Hf₂NiSn (P2₁/m, no. 11) by r2SCAN -> atomic volume 19.4 Å^3/atom
NiRu₃P₄ (Pm, no. 6) by r2SCAN -> worst-axis resistivity scaling figure of merit ρ0 × λ 41.7 ×10⁻¹⁶ Ω m²